Calculations on Ba₃Mg₄Ag₄ [#71] with r²SCAN yield an interband ε2 (0.5 eV) of 104, an interband ε2 (0.75 eV) of 58, an interband ε2 (1 eV) of 42, an interband ε2 (1.25 eV) of 27, an interband ε2 (1.5 eV) of 17 and an interband ε2 (2 eV) of 10. Calculations on LaPdPtGe₂ [#129] with r²SCAN yield an interband ε2 (3 eV) of 7.8 and an interband ε2 (5 eV) of 8.0. Calculations on ZrRhPtGa [#119] with r²SCAN yield an interband ε2 (0.5 eV) of 52, an interband ε2 (0.75 eV) of 32, an interband ε2 (1 eV) of 24, an interband ε2 (1.25 eV) of 25, an interband ε2 (1.5 eV) of 23 and an interband ε2 (2 eV) of 27. Calculations on CaLaZn4 [F-43m] with r²SCAN yield an interband ε2 (0.5 eV) of 71, an interband ε2 (0.75 eV) of 38, an interband ε2 (1 eV) of 70, an interband ε2 (1.25 eV) of 66, an interband ε2 (1.5 eV) of 35 and an interband ε2 (2 eV) of 19. With r²SCAN, we obtain for YNi₂Ga₃ [#63] an interband ε2 (0.5 eV) of 44, an interband ε2 (0.75 eV) of 31, an interband ε2 (1 eV) of 27, an interband ε2 (1.25 eV) of 29, an interband ε2 (1.5 eV) of 25 and an interband ε2 (2 eV) of 15. With r²SCAN, we obtain for Ti2MoPt [P4/mmm] an interband ε2 (0.5 eV) of 51, an interband ε2 (0.75 eV) of 37, an interband ε2 (1 eV) of 30, an interband ε2 (1.25 eV) of 34, an interband ε2 (1.5 eV) of 39 and an interband ε2 (2 eV) of 36. With r²SCAN, we obtain for Ca₃Pd₄P₄ [#47] an interband ε2 (3 eV) of 8.8 and an interband ε2 (5 eV) of 6.2. Calculations on Hf3PtN [Cmcm] with r²SCAN yield an interband ε2 (3 eV) of 9.5 and an interband ε2 (5 eV) of 9.4. With r²SCAN, we obtain for TbRuAsO [#129] an interband ε2 (0.5 eV) of 3.8, an interband ε2 (0.75 eV) of 4.8, an interband ε2 (1 eV) of 4.7, an interband ε2 (1.25 eV) of 4.8, an interband ε2 (1.5 eV) of 4.3 and an interband ε2 (2 eV) of 14. With r²SCAN, we obtain for Nb₄Mn₅Al [#123] an interband ε2 (3 eV) of 24 and an interband ε2 (5 eV) of 14. With r²SCAN, we obtain for MgAuIn₂ [#63] an interband ε2 (3 eV) of 11 and an interband ε2 (5 eV) of 2.4. With r²SCAN, we obtain for MgZrAgZn [F-43m] an interband ε2 (0.5 eV) of 5.4, an interband ε2 (0.75 eV) of 14, an interband ε2 (1 eV) of 25, an interband ε2 (1.25 eV) of 33, an interband ε2 (1.5 eV) of 24 and an interband ε2 (2 eV) of 15. With r²SCAN, we obtain for ZrTi₄Ru [#12] an interband ε2 (3 eV) of 20 and an interband ε2 (5 eV) of 10. With r²SCAN, we obtain for AgAuSe [#12] an interband ε2 (0.5 eV) of 5.1, an interband ε2 (0.75 eV) of 3.3, an interband ε2 (1 eV) of 1.5, an interband ε2 (1.25 eV) of 1.1, an interband ε2 (1.5 eV) of 2.0 and an interband ε2 (2 eV) of 6.4. Calculations on YCu₆Au₆ [#71] with r²SCAN yield an interband ε2 (3 eV) of 10 and an interband ε2 (5 eV) of 4.7. Calculations on Fe₂CoAl [#71] with r²SCAN yield an interband ε2 (3 eV) of 13 and an interband ε2 (5 eV) of 7.0. With r²SCAN, we obtain for ordered Mg₃.₅Zn₀.₅Pd [#156] an interband ε2 (0.5 eV) of 119, an interband ε2 (0.75 eV) of 56, an interband ε2 (1 eV) of 32, an interband ε2 (1.25 eV) of 19, an interband ε2 (1.5 eV) of 12 and an interband ε2 (2 eV) of 16. With r²SCAN, we obtain for Y₃RhPt₂Sn₃ [#189] an interband ε2 (3 eV) of 18 and an interband ε2 (5 eV) of 8.6. With r²SCAN, we obtain for Mg5Zn2Ga5 [C2/m] an interband ε2 (3 eV) of 12 and an interband ε2 (5 eV) of 2.5. With r²SCAN, we obtain for Ca₄GaSn₃ [#25] an interband ε2 (0.5 eV) of 6.6, an interband ε2 (0.75 eV) of 6.6, an interband ε2 (1 eV) of 6.3, an interband ε2 (1.25 eV) of 11, an interband ε2 (1.5 eV) of 13 and an interband ε2 (2 eV) of 14. Calculations on MgAu2Al3 [Pmc21] with r²SCAN yield an interband ε2 (0.5 eV) of 117, an interband ε2 (0.75 eV) of 68, an interband ε2 (1 eV) of 47, an interband ε2 (1.25 eV) of 30, an interband ε2 (1.5 eV) of 19 and an interband ε2 (2 eV) of 21. Calculations on BaRh₂Bi₂ [#11] with r²SCAN+rVV10 yield an interband ε2 (3 eV) of 6.7 and an interband ε2 (5 eV) of 8.4. Calculations on ZnAlCr4S8 [F-43m] with r²SCAN yield an interband ε2 (3 eV) of 4.7 and an interband ε2 (5 eV) of 8.2. Calculations on FrInBi₂ [#15] with r²SCAN+rVV10 yield an interband ε2 (0.5 eV) of 4.0, an interband ε2 (0.75 eV) of 7.4, an interband ε2 (1 eV) of 7.8, an interband ε2 (1.25 eV) of 7.2, an interband ε2 (1.5 eV) of 8.6 and an interband ε2 (2 eV) of 12. With r²SCAN, we obtain for ordered LaMg₀.₅Zn₁.₅Ga₂ [#115] an interband ε2 (3 eV) of 16 and an interband ε2 (5 eV) of 7.6. Calculations on Cu₄Ag [#59] with r²SCAN yield an interband ε2 (3 eV) of 5.8 and an interband ε2 (5 eV) of 5.1. With r²SCAN+rVV10, we obtain for Ca₂ScZrBi₄ [#10] an interband ε2 (3 eV) of 10 and an interband ε2 (5 eV) of 8.4. With r²SCAN, we obtain for Au2SnAs [R-3m] an interband ε2 (3 eV) of 8.5 and an interband ε2 (5 eV) of 3.8. Calculations on Ba4InNb3O12 [Im-3m] with r²SCAN yield an interband ε2 (3 eV) of 0.33 and an interband ε2 (5 eV) of 4.6. With r²SCAN, we obtain for SrRh₂Ga₂B [#123] an interband ε2 (3 eV) of 12 and an interband ε2 (5 eV) of 6.7. With r²SCAN, we obtain for Zr₂IrPd [#38] an interband ε2 (0.5 eV) of 76, an interband ε2 (0.75 eV) of 50, an interband ε2 (1 eV) of 30, an interband ε2 (1.25 eV) of 26, an interband ε2 (1.5 eV) of 25 and an interband ε2 (2 eV) of 21. Calculations on Co3Al4 [R-3m] with r²SCAN yield an interband ε2 (3 eV) of 12 and an interband ε2 (5 eV) of 14.